MoSi₂ growth on Si-terminated h-MoSi₂(10-11) by thermal ALD with sequential MoF₅ and SiH₃CH₃ pulses, doses: 10 Pa for 2 s then 100 Pa for 10 s, with 5 s purges by a mean-field microkinetic model on optB88-vdW//rev-vdW-DF2 (worse than guessing on published processes) (remark: this model missed its lab check; saturation is unsure, as dense layers rebuild the surface; self-limited growth, off the film's composition, with solid C favoured; the amount may depend on the film's assumed reach) → net Mo growth per cycle (300 °C) 2.3 atoms/nm², net Si growth per cycle (300 °C) 1.2 atoms/nm², net Mo growth per cycle (400 °C) 6.4 atoms/nm², net Si growth per cycle (400 °C) 5.2 atoms/nm²